Computed values

r2SCAN+rVV10 predicts that the reaction Ge-H* + MoOCl4 → Ge-Cl* + MoHOCl3 on (2×1)-reconstructed Si0.5Ge0.5(100) with each dimer atom capped by one H (1.22 nm² cell) (remark: one random arrangement of the alloy) has a length of the Ge-Cl bond created by the reaction, measured in the product of 2.19 Å.